Simulation summary

crystal, symmetry, system, functional, remark, result
reaction Ni(CH2CHCH2)(Cp)* → Ni(Cp)* + CH2CHCH2* on Ni/Si-terminated NiSi(111), -, -, r2SCAN+rVV10//rev-vdW-DF2, this method puts whole depositions too far uphill, "surface reaction energy ΔE, each adsorbate in its own cell -2.92 eV"
Br substituting for one Al atom at a depth of 2.1 Å in Al/Ru-terminated RuAl(110), -, -, RPBE on rescaled rev-vdW-DF2 geometries, the same calculation in rev-vdW-DF2 missed its lab check on pure metals, E_f(Br_Al) vs. HBr(g) − 0.5 H2(g) and solid Al 4.99 eV; energy of segregation from the corresponding site 4.2 Å deep to this site (negative if favorable) -0.02 eV
an isolated pair of neutral Cl and Rb atoms, -, "lowest electronic state found, relative to the separate atoms", scalar-relativistic r2SCAN, not checked against measurements, pair interaction energy at an interatomic distance of 0.2 Å 11513.4 eV; pair interaction energy at an interatomic distance of 0.25 Å 7049.2 eV; pair interaction energy at an interatomic distance of 0.3 Å 4594.8 eV; pair interaction energy at an interatomic distance of 0.35 Å 3171.9 eV; pair interaction energy at an interatomic distance of 0.4 Å 2292.1 eV; pair interaction energy at an interatomic distance of 0.45 Å 1677.0 eV
gallium antimonide GaSb, "F-43m, #216", "substitutional Sn solute on the Sb site at a coherent (111) twin boundary, rotation-type twin, total supercell charge -1", PBEsol on r2SCAN geometries, not checked against measurements, "dopant segregation energy at the site closest to the fault plane, taken from the side of the polar fault with the lower dopant energy, negative values meaning segregation is favored 0.014 eV; dopant segregation energy at the most favorable site near the fault, taken from the side of the polar fault with the lower dopant energy, negative values meaning segregation is favored 0.000 eV"